First-principles data

Compound & Space group & Theory & Remark & Energy of formation [eV/atom] \\
\hline
CrMoCN & R3m, #160 & AM05 & doubtful: it includes the strain energy of another functional's geometry & -0.2 \\